Computed values

crystal; case; theory; remark; result
anatase (titanium dioxide); point defect Ge_Ti, overall spin moment 1 μB when the defect charge is +1, 0 μB when it is 0; r2SCAN meta-GGA; "one charge would lose its carrier to a band; the host also self-traps holes; from an extrapolated curve; such barriers missed their lab check, and real ones can be far lower"; "classical activation energy for hole capture at charge 0, from the CC diagram 0.17 eV; Marcus barrier for hole capture in charge state 0 0.21 eV"
indium phosphide (InP); point defect Ru_In, overall spin moment 1 μB when the defect charge is 0, 2 μB when it is -1; DD-r²SCAN; such barriers missed their lab check, and real ones can be far lower; "classical electron trapping barrier from configuration-coordinate potential energy curves, defect charge 0 before capture 0.00 eV; electron capture barrier from Marcus theory (initial charge state 0) 0.00 eV; Marcus barrier for hole capture in charge state -1 1.74 eV"
wurtzite ZnO; Tc on Zn's site, net spin 3 μB at charge +2 and 4 μB at charge +1, in a metastable form at charge +2; r2SCAN meta-GGA; such barriers missed their lab check, and real ones can be far lower; classical activation energy for hole capture at charge +1, from the CC diagram 0.01 eV
baddeleyite-type hafnia; N_O-V_O associate, O sites with 4 Hf ligands, mean bond length 2.20 Å, and 3 Hf ligands, mean bond length 2.08 Å, net spin moment 0 μB when the charge is +1 and 1 μB when it is 0; DD-r²SCAN; such barriers missed their lab check, and real ones can be far lower; "classical electron trapping barrier from configuration-coordinate potential energy curves, defect charge +1 before capture 0.21 eV; electron capture barrier from Marcus theory (initial charge state +1) 0.16 eV"